Task: estimate the DFT (PBE) result for delafossite cuprous aluminate (R-3m).
Answer: elastic modulus C33 528.4 GPa, elastic modulus C44 38.45 GPa, Hill-averaged Poisson ratio 0.297, vL (polycrystal) 7.438 km s⁻¹, vt (polycrystal) 3.996 km s⁻¹ and Debye temperature from elastic constants 611.4 K